Computed values

With HSE06, we obtain for the S_O defect in infinite-layer CaCuO2 (1 out of 16) (remark: doubtful: it includes the strain energy of another functional's geometry) a substitution energy E_sub of 2.81 eV. With r2SCAN, we obtain for the Nb_V defect in orthorhombic NaCaVO4 (space group Cmcm) (1 out of 4) a lattice parameter a of 5.953 Å, a unit-cell parameter b of 9.351 Å, a unit-cell parameter c of 7.119 Å, a mean dopant–neighbour distance over the 4 closest atoms of 1.845 Å and a per-atom volume change ΔV/V_0 of 2.260 %. Calculations on Ga6Al2N5As3 (space group P1) with PBEsol (remark: doubtful: it relaxed to a cell whose proportions differ from the given one's by over 8%) yield an electronic density of states near the Fermi level (within about 0.4 eV) of 0.072 states/eV per atom. With HSE06, we obtain for the V_Si⁰ defect in orthorhombic HfWSi (space group Pnma) (24-atom simulation cell, with respect to the elemental phases) (remark: doubtful: it includes the strain energy of another functional's geometry) a defect formation energy of 4.06 eV. Calculations on Ir substituting for Ge in rutile GeO2 (space group P42/mnm) (1 in 8) with HISS (remark: doubtful) yield a theoretical largest spacing between adjacent energy levels near the Fermi level of 2.679 eV. Measurements on undoped GeO2 (rutile, P42/mnm) find a band gap of 4.68 eV. Calculations on tetragonal MgAg6Al (space group P4/mmm) with HSE06 yield an electronic density of states near the Fermi level (within about 0.4 eV) of 0.243 states/eV per atom. With HSE06, we obtain for the (101) surface plane of tetragonal In2AlTe4 (space group I-42m) (5.7 Å thick) a work function φ of 3.75 eV. With r2SCAN, we obtain for the In_Sn defect in triclinic SnSiTe3 (space group P-1) (1 out of 6) a lattice parameter a of 4.166 Å, a unit-cell parameter b of 8.011 Å, a unit-cell parameter c of 10.78 Å, a mean dopant–neighbour distance over the 6 closest atoms of 3.160 Å and a per-atom volume change ΔV/V_0 of -1.010 %.